Simulation summary

* K2LaNb5O15 [P4/mbm, No. 127]: AM05 mean electron effective mass 0.78 electron masses